DFT results

clean (101̄0) surface of wurtzite ZnO, surface Zn atom (bonded to 3 O, and to O of the adsorbate; 0.1 Å above the adsorbate-free surface's top heavy atom) beside the adsorbed product of the step MeOH → OMe* + H* (MeOH dissociates at a bond to H), 0.75 nm⁻² coverage | HSE06 ΔSCF on r²SCAN+rVV10 geometries (remark: its calibration, in a metal, may not carry over; the product may have lower forms) | core-level Zn 2p3/2 binding energy (from the vacuum level of the adsorbate-free surface, calibrated to one measured line): 1026.26 eV
bare a-Al₂O₃, Zn atom (in C2H5Zn; bonded to C, and to 2 O of the surface) of reacted ZnEt2 (split into C2H5Zn (on O) and C2H5 (on Al)), 0.90 nm⁻² coverage | HSE06 ΔSCF on r²SCAN+rVV10 geometries (remark: its lab check passed, but had no case like this; one small patch, and a learned potential made the glass; its calibration, in a metal, may not carry over; other products may be lower) | core-level Zn 2p3/2 binding energy (from the vacuum level of the adsorbate-free surface, calibrated to one measured line): 1027.87 eV